Formula, Space group, System, Method, Result
Zn3CrO6, R3, -, PBEsol, onset energy of strong light absorption (abs. coeff. 10/μm) 1.341 eV; reflectivity at 589 nm 32.01 %; n(589 nm) 3.048; n(193 nm) 1.583; imaginary part of the refractive index at 193 nm 1.020
La₃Cu₃Sb₄, "I-43d, No. 220", +1.5% biaxial (110) strain at constant perpendicular cell length, HSE06, onset energy of strong light absorption (abs. coeff. 10/μm) 1.392 eV; reflectivity at 589 nm 51.88 %; n(589 nm) 4.451; imaginary part of the refractive index at 589 nm 2.698; n(193 nm) 1.205; imaginary part of the refractive index at 193 nm 2.143